Calculations on SrSb2O4 (R-3m, #166) with M08-HX yield a calculated smallest direct gap of 5.368 eV.

Calculations on HgAg4 (Immm) with r²SCAN+rVV10 yield a formation energy of 0.01 eV per atom.

With r2SCAN, we obtain for Pd2Ca2TeSeO12 (C2, #5) a volume of 12.5 Å³ per atom.

With GLLB-SC, we obtain for Zn4Pb6Se2TeS7 (Pm, #6) a calculated smallest direct gap of 1.622 eV.